Formula  System  Functional  Remark  Areal density of Zr(film)–Ru(electrode) contacts [per nm²]  Closest Zr(film)···Ru(electrode) contact [Å]  Mean contact distance between the film's zirconium and the electrode's ruthenium atoms [Å]  Areal density of Hf(film)–Ru(electrode) contacts [per nm²]  Closest Hf(film)···Ru(electrode) contact [Å]  Mean contact distance between the film's hafnium and the electrode's ruthenium atoms [Å]
short-circuited RuO₂(100)/Hf₀.₅Zr₀.₅O₂(001)/RuO₂(100) capacitor with a polar Pca2_1 film and O-terminated electrodes  8 cation planes thick, ordered alloy, rutile RuO2 strained to fit the film, abrupt single-domain model, polarization counted from cubic fluorite, with 1 O removed for each outermost cation at its top interface, polarized toward the top interface, at the interface that the polarization points toward  r²SCAN+rVV10  not checked against measurements; an electrode reconstructed; the film reconstructed here  12.6  2.76  3.33  8.8  3.01  3.24